Computed values

F-43m ScAuSn(110)/Fd-3m Si(110) junction
functional: r2SCAN+rVV10
work of separation W_sep: 2.26 J m⁻²
minimum interfacial distance: 2.47 angstrom
interfacial dipole: -0.850 eV

ZrSiO4(101) (zircon type)/Ir(111) interface
functional: r2SCAN+rVV10
remark: this method failed a lab check: a work of adhesion's change between two substrates
work of separation W_sep: 1.15 J m⁻²
adhesion work (no more than twice the surface energy of the metal): 1.15 J m⁻²
equilibrium contact angle: 127 degrees

P212121 Rb2S5(001)/Cmce P(010) junction
functional: r2SCAN+rVV10
work of separation W_sep: 0.281 J m⁻²
minimum interfacial distance: 3.24 angstrom
interfacial dipole: -0.326 eV

Im-3m Li(100)/Pnnm CrB4(101) junction
functional: r2SCAN+rVV10
work of separation W_sep: 2.35 J m⁻²
minimum interfacial distance: 2.20 angstrom
Φ(Li) − Φ(CrB4): -2.22 eV

a-Al0.9Sc0.1O0.91N0.39/4H-SiC stack
functional: dielectric-dependent PBE0
remark: a learned potential made the glass
calculated dielectric film band gap (E_g): 5.35 eV

C2/c GdNbO4(010)/Pmc21 InGaN2(010) [wurtzite (10-10)] heterojunction
functional: r2SCAN+rVV10 with HSE06 band edges
remark: 4f levels left out
VBO (GdNbO4 − InGaN2): -2.33 eV
CBO (GdNbO4 − InGaN2): 1.26 eV

bilayer TaFeTe3
functional: r2SCAN+rVV10
k_n: 51.4 GPa/nm
k_s: 20.9 GPa/nm
vdW gap between facing atomic planes: 2.65 angstrom

P21/c TlAsS2(001) on C2/m Ga2O3(100)
functional: r2SCAN+rVV10
work of separation W_sep: 0.451 J m⁻²
minimum interfacial distance: 2.67 angstrom
interfacial dipole: -0.982 eV